BaCuAs in P213; revTPSS; formation energy: -0.7 eV atom⁻¹